Simulation summary

DFT (r2SCAN) run on MnHfSi(112) slab [Pnma] finished: WF = 4.22 eV
DFT (r2SCAN) run on GaCr₆MgLiC₃ [P312] finished: V/N = 12.7 Å^3/atom